Simulation summary

When a neutral V(Cu) center in copper indium telluride (#122) (copper chemical potential at its upper limit) is calculated with r2SCAN+rVV10, the E_f is 0.13 eV.
We ran r2SCAN on a neutral V(O) center in Tl₃Sc₅O₁₂ (#146) (oxygen chemical potential at its upper limit) and found that its E_f is 2.24 eV.
When a neutral V(Se) center in BaPdSe (#63) (selenium chemical potential at its upper limit) is calculated with r2SCAN, the E_f is 3.48 eV.
We ran r2SCAN on a neutral V(Pt) center in half-Heusler ThPtSn (platinum chemical potential at its upper limit) and found that its E_f is 2.58 eV.
When a neutral V(O) center in LaMnHfTiO₆ (#13) (oxygen chemical potential at its upper limit) is calculated with r2SCAN, the E_f is 6.21 eV.
We ran r2SCAN on a neutral Cu vacancy in Cu2NiAlS4 (I-4) (Cu-rich) and found that its E_f is 1.42 eV.
When a neutral O vacancy in NiSnO3 (R-3) (O-rich) is calculated with r2SCAN+U, the E_f is 4.39 eV.
When a neutral V(N) center in Ba₂Mg₂Zn₂B₃As₄N₃ (#2) (nitrogen chemical potential at its upper limit) is calculated with r2SCAN, the E_f is 7.66 eV.
When a neutral V(Sr) center in SrSnTe₂ (#164) (strontium chemical potential at its upper limit) is calculated with r2SCAN, the E_f is 4.40 eV.
We ran r2SCAN on a neutral N vacancy in NaBeN (Cmce) (N-rich) and found that its E_f is 4.06 eV.
When a neutral V(O) center in Zn₃Al₃O₈ (#166) (oxygen chemical potential at its upper limit) is calculated with r2SCAN, the E_f is 1.38 eV.
We ran r2SCAN on a neutral V(In) center in Hf₄Nb₂Pt₆In₄SnSb (#5) (indium chemical potential at its upper limit) and found that its E_f is 3.24 eV.
We ran r2SCAN on a neutral V(Ga) center in ZnGaBr₃ (#14) (gallium chemical potential at its upper limit) and found that its E_f is 0.76 eV.
We ran r2SCAN+U on a neutral v(O) center in LiBeVO₄ (#82) (oxygen chemical potential at its upper limit) and found that its E_f is 5.73 eV.
We ran PBE0 on a neutral V(O) center in α-lithium aluminate (oxygen chemical potential at its upper limit) and found that its E_f is 7.04 eV.
When a neutral V(Te) center in α-molybdenum ditelluride (tellurium chemical potential at its upper limit) is calculated with r2SCAN+rVV10, the E_f is 2.84 eV.
When a neutral V(Te) center in Ca₁₆Si₃BiSbTe₇ (#1) (tellurium chemical potential at its upper limit) is calculated with r2SCAN, the E_f is 4.24 eV.
We ran r2SCAN on a neutral V(W) center in CaY₄W₂O₁₂ (#12) (tungsten chemical potential at its upper limit) and found that its E_f is 4.03 eV.
We ran r2SCAN+U on a neutral v(V) center in Mg₃VO₄ (#221) (vanadium chemical potential at its upper limit) and found that its E_f is 0.87 eV.
We ran r2SCAN on a neutral V(C) center in TiNb₂C₂ (#166) (carbon chemical potential at its upper limit) and found that its E_f is 2.49 eV.
We ran r2SCAN on a neutral O vacancy in CdSiO3 (P-1) (O-rich) and found that its E_f is 4.54 eV.
We ran r2SCAN on a neutral V(N) center in Mn₃N (#182) (nitrogen chemical potential at its upper limit) and found that its E_f is 1.25 eV.
When a neutral V(Zn) center in CaIrZn (#63) (zinc chemical potential at its upper limit) is calculated with r2SCAN, the E_f is 2.20 eV.
When a neutral V(Co) center in Co₃Ni₄ (#139) (cobalt chemical potential at its upper limit) is calculated with r2SCAN, the E_f is 1.55 eV.
When a neutral V(Ru) center in Ru₂TaSn (#139) (ruthenium chemical potential at its upper limit) is calculated with r2SCAN, the E_f is 1.02 eV.
We ran r2SCAN on a neutral V(W) center in Y₆WO₁₂ (#148) (tungsten chemical potential at its upper limit) and found that its E_f is 15.97 eV.
When a neutral Se vacancy in Ca4Al2Sb2Se3 (R-3m) (Se-rich) is calculated with r2SCAN, the E_f is 5.16 eV.
When a neutral V(Se) center in CaMgMo₆Se₈ (#2) (selenium chemical potential at its upper limit) is calculated with r2SCAN, the E_f is 3.42 eV.
When a neutral V(Te) center in Sr₅Bi₂Te₂ (#146) (tellurium chemical potential at its upper limit) is calculated with r2SCAN+rVV10, the E_f is 4.55 eV.
When a neutral V(O) center in Sc₄HfSiO₄(AsO₄)₄ (#74) (oxygen chemical potential at its upper limit) is calculated with r2SCAN, the E_f is 2.50 eV.
We ran r2SCAN on a neutral V(O) center in PbBe₂Si₂O₇ (#31) (oxygen chemical potential at its upper limit) and found that its E_f is 5.90 eV.
We ran r2SCAN on a neutral V(N) center in Be₇C₂N₂ (#227) (nitrogen chemical potential at its upper limit) and found that its E_f is 5.64 eV.